DFT results

| Compound | Space group | System | Theory | Remark | Result |
|---|---|---|---|---|---|
| Co9B2Si4 | I-42m, #121 | neutral cobalt vacancy (12-fold site), 30 atoms per supercell, pure elements as reference | HSE06 hybrid DFT | doubtful: it includes the strain energy of another functional's geometry | formation energy 1.8 eV |
| NbVC | C2/m | - | HSE06 hybrid DFT | doubtful: it includes the strain energy of another functional's geometry | formation energy -0.6 eV per atom |
| KCaSbI6 | P312, #149 | - | DFT (PBEsol) | doubtful | hole mass (harmonic mean over directions) 4.905 m_e |
| Ni4AuS8 (nickel gold sulfide) | F-43m, #216 | neutral gold on the nickel site, supercell size: 26 atoms | HSE06 hybrid DFT | - | density of states within about 0.4 eV of the Fermi level 0.407 states/eV per atom |
| Ti3WGeSi7 | P2, #3 | neutral silicon vacancy (site 6 of 7), supercell size: 36 atoms | r2SCAN meta-GGA | - | density of states within about 0.4 eV of the Fermi level 0.366 states/eV per atom |
| LiCaMgSiN3 | C2/m, #12 | - | PET-MAD-S 1.6 (machine-learned potential) | - | shear modulus (Hill average) 74.66 GPa; Young's modulus (Hill average) 181.5 GPa; Poisson's ratio (Hill average) 0.215; longitudinal speed of sound in a polycrystal 8.428 km/s; transverse speed of sound in a polycrystal 5.076 km/s; elastic Debye temperature 738.7 K |
| Ge2BiSbSe5 | Cm | neutral Bi-on-Sb antisite, 36-atom cell | r2SCAN meta-GGA | - | calculated widest gap near the Fermi level 0.274 eV; calculated gap between filled and empty levels 0.274 eV |
| HgGa2Se3Te | P1, #1 | neutral selenium on the mercury site, 35 atoms per supercell, pure elements as reference | HSE06 hybrid DFT | - | formation energy 1.9 eV |
| Ti3Pd5 intermetallic | P4/mmm, #123 | - | optB88-vdW | - | density of states within about 0.4 eV of the Fermi level 0.809 states/eV per atom |
| NbPd2 intermetallic | - | thin film exposing the (010) face, ~10 Å thick | HSE12 | - | calculated band gap 0.0 eV |
| MgZrAl | P-62m | (10-10) surface, 13.6 Å film | HSE06 hybrid DFT | - | density of states within about 0.2 eV of the Fermi level 0.665 states/eV per atom |
| BaSr2Zn intermetallic | C2/m, #12 | neutral zinc vacancy, 32 atoms per supercell, pure elements as reference | SevenNet-l3i5 (machine-learned potential) | - | formation energy 0.3 eV |